Simulation summary

r²SCAN gives Rb2TaPd3S6 (Fmmm, orthorhombic) a Pd 4d PDOS at EF (states/eV/Pd atom) of 0.53, a Ta 5d PDOS at EF (states/eV/Ta atom) of 0.58 and a S 3p PDOS at EF (states/eV/S atom) of 0.42.
r²SCAN gives Sr2Ru2Si2C (C2/m, monoclinic) a density of states at the Fermi energy of 0.28 per eV per atom.
r2SCAN+rVV10 gives KAgHoCl5 (C2/c, monoclinic) (remark: 4f levels left out) a theoretical lowest direct bandgap of 3.99 eV.
r²SCAN predicts that Mn2Co3Al (Cmmm, orthorhombic) has a net magnetic moment μ of 1.3 μB per atom.
r2SCAN shifted to the HSE06 gap predicts that RaCuO2 (Cmcm, orthorhombic) has a theoretical E_onset − Eg of 0.34 eV, a threshold energy for direct absorption of 10 per micrometer of 3.16 eV, a direct-transition absorption coefficient α(589 nm) of 0.00 per μm and an ideal PCE at 0.5 μm absorber thickness (direct transitions only) of 2.8 %.
r2SCAN+U predicts that BaBiCoO4 (P-1) has a stiffness matrix element C11 of 114 GPa, a stiffness matrix element C12 of 26.0 GPa, a stiffness matrix element C13 of 15.0 GPa, a stiffness matrix element C22 of 75.3 GPa, a stiffness matrix element C23 of 18.7 GPa and a stiffness matrix element C33 of 30.2 GPa.
r²SCAN predicts that K5TlF6 (C2/m, monoclinic) has a theoretical lowest direct bandgap of 5.27 eV and a theoretical energy gap including spin-orbit interaction of 4.86 eV.
r²SCAN predicts that NaSO2 (P2/c, monoclinic) has a mean Bader effective charge QB of Na of 0.90 e, a mean Bader effective charge QB of S of 1.87 e and a mean Bader effective charge QB of O of -1.38 e.
r2SCAN+rVV10 predicts that Cs2ZrAs2 (Ibam) has a nearest-neighbour Zr–As distance of 2.62 Å and a nearest-neighbour Cs–As distance of 3.64 Å.
r²SCAN predicts that LiRaYS3 (Cmcm) has a conduction-band effective mass of 0.50 m₀.
r2SCAN+rVV10 predicts that La6Rh2IrTe3 (C2/m) has a 450 nm reflectance of 46 %, a 550 nm reflectance of 40 %, a 633 nm reflectance of 36 % and a 650 nm reflectance of 33 %.
r²SCAN gives YPS (Pnma, orthorhombic) a mean Bader effective charge QB of Y of 1.95 e, a mean Bader effective charge QB of P of -0.60 e and a mean Bader effective charge QB of S of -1.36 e.
r2SCAN+U gives Li4MnSbO6 (C2, monoclinic) a manganese 3d occupation number per atom of 4.9, a centroid of the occupied Mn 3d PDOS (E_VBM = 0) of -4.04 eV, an antimony 5s occupation number per atom of 0.7, a centroid of the occupied Sb 5s PDOS (E_VBM = 0) of -8.96 eV, an antimony 5p occupation number per atom of 1.1 and a centroid of the occupied Sb 5p PDOS (E_VBM = 0) of -5.90 eV.
r2SCAN+U shifted to the HSE06 gap predicts that MnGe(BO3)2 (R-3, rhombohedral) has a static refractive index n(0) of 1.79, an optical dielectric constant of 3.21, a refractive index n (λ = 589 nm) of 1.81, a long-wavelength birefringence of 0.078, a birefringence at 589 nm of 0.081 and an Abbe no. of 59.
r2SCAN+rVV10 gives Bi4SbS7 (Cm, monoclinic) an average Bader volume of Bi of 23.1 Å³, an average Bader volume of Sb of 21.1 Å³ and an average Bader volume of S of 27.3 Å³.
r²SCAN gives sodalite-type strontium sulfoaluminate (I-43m, cubic) a hydrostatic pressure coefficient of the energy gap of 26.3 meV/GPa, a theoretical change in band gap per unit volumetric strain of -2.40 eV, a theoretical volume deformation potential of the minimum direct band gap of -2.40 eV and a B of 91.2 GPa.